Simulation summary

When the dissociation of aqueous [CrF(H2O)5]²⁺ into [CrF(OH)(H2O)4]⁺ and H⁺ is calculated with ωB97M-V/C-PCM//B3LYP-D4 with no outer waters and a literature proton hydration energy (remark: the same calculation in ωB97M-V/SMD missed its lab check), the pK_a at 25 °C is -4.4.

When substitutional Si solute on the B site at a coherent (111) twin boundary in BP (boron phosphide) (F-43m) (a rotation twin, charge +1, relative to its site in the bulk on the polar fault's lower-energy side) is calculated with HSE06 on r²SCAN geometries (VASP) (remark: not checked against measurements; uncertain by about 0.005 eV from the potential step across the fault), the segregation energy E_seg (negative if favourable) in locally hexagonal stacking, 1.0 Å from the fault centre on the anion-face side is -0.043 eV and the E_site at d = 1.6 Å from the fault center (cation-face side, cubic layer) is 0.008 eV.